{"compound": "monoclinic Al3AuSc6", "space_group": "P2_1/m", "method": "r²SCAN", "net magnetic moment μ [μB per atom]": 0.11}
{"compound": "orthorhombic BiPd2Ba2", "space_group": "Immm", "method": "r2SCAN+rVV10", "worst-axis ρ0λ [×10⁻¹⁶ Ω m²]": 75.9}
{"compound": "CuSn4S8", "space_group": "F-43m", "method": "r²SCAN", "dNN(Cu–S) [Å]": 2.31, "dNN(Sn–S) [Å]": 2.58}
{"compound": "orthorhombic HfO6S", "space_group": "Pnma", "method": "r²SCAN", "mh* (∥ b) [m_0]": 1.0}
{"compound": "orthorhombic Y2LaP3", "space_group": "Immm", "method": "r²SCAN", "interband imaginary permittivity ε″ at 3 eV": 8.7, "interband imaginary permittivity ε″ at 5 eV": 9.0}
{"compound": "monoclinic ScCe2Cs3Te6", "space_group": "C2/m", "method": "r2SCAN+rVV10", "hull distance [meV per atom]": 15, "cohesive energy [eV/atom]": 4.12, "volumetric mass density [g/cc]": 5.17, "energy of formation including the spin-orbit interaction [eV/atom]": -1.592}
{"compound": "tetragonal Al7RhLa2", "space_group": "P-4m2", "method": "r²SCAN", "400–700 nm absorption cross section per volume of a sphere in water in the small-particle limit [μm²/μm³]": 15, "700–1350 nm absorption cross section per volume of a sphere in water in the small-particle limit [μm²/μm³]": 3.5}
{"compound": "trigonal Ca10As6O24Se", "space_group": "P-3", "method": "r²SCAN", "in-plane electron effective mass m*ab [m_0]": 0.46, "electron effective mass along the c axis [m_0]": 0.48}